Calculated properties

Formula	Case	Theory	Remark	Wave number (harmonic) [cm-1]	Harmonic wavenumber with deuterium substituted for hydrogen [cm-1]
low-cristobalite SiO2(101) (single-silanol coverage: 4.9 nm⁻²)	band of the C-C stretch of CH3 bonded to C (mixed with the rock of CH3 bonded to C; antisymmetric N-C stretch of CH2 bonded to C and N; the 3rd highest in wavenumber of 3 such; one mode per cell) at the reacting site after the step O-H* + SiMe3(NEt2) → O-SiMe2(NEt2)* + CH4, simulation cell of 1.6 nm²	r²SCAN+rVV10	such values missed their lab check in r2SCAN+rVV10; the product may have lower forms	916	745